amorphous In-Ga-Zn oxide (In:Ga:Zn = 1:3:6), Zn atom (neighbours O at 1.94, 2.00 and 2.03 Å; nearest metal Zn at 2.84 Å; 1.81 Å from the defect) with the most spin in its sphere at an O vacancy (charge +1; the missing O was bonded to 4 Zn; nearest metals Zn at 1.8 Å, Zn at 2.1 Å, Zn at 2.7 Å, Zn at 2.8 Å and Ga at 3.5 Å) / LAK on r2SCAN geometries (remark: a learned potential made the glass; this form is never the stable one in HSE06) / local s spin magnetization inside the PAW sphere: 0.083 electrons / spin-up minus spin-down p occupancy of the atom's PAW sphere: 0.063 electrons / n_d↑ − n_d↓ in the atom's PAW sphere: -0.005 electrons
am-InGaZnO4, Ga atom (neighbours O at 1.83, 1.85, 1.88 and 1.90 Å; nearest metal In at 3.02 Å; 4.47 Å from the defect) at an O vacancy (charge +1; the missing O was bonded to 2 In and 2 Ga; nearest metals In at 2.0 Å, Ga at 2.1 Å, Ga at 2.3 Å, In at 2.6 Å and Zn at 2.9 Å) / HSE06 on r2SCAN geometries (remark: a learned potential made the glass; it may ionize in a larger cell; this form is never the stable one in HSE06) / local s spin magnetization inside the PAW sphere: 0.008 electrons / spin-up minus spin-down p occupancy of the atom's PAW sphere: 0.008 electrons / n_d↑ − n_d↓ in the atom's PAW sphere: 0.002 electrons